crystal & symmetry & theory & result \\
\hline
rhombohedral SrPdF$_{6}$ & R-3m, No. 166 & r2SCAN & unit cell dimension a 7.236 Å; unit cell dimension c 6.924 Å; mass density 4.888 g/cm3; mean nearest-neighbour distance 2.009 Å \\
rhombohedral TiP$_{2}$S$_{6}$ & R3, No. 146 & HSE06+D3 & unit cell dimension a 5.989 Å; unit cell dimension c 19.67 Å; mass density 2.464 g/cm3; mean nearest-neighbour distance 2.065 Å; mean interatomic distance between phosphorus and its 4 nearest neighbouring atoms 2.052 Å \\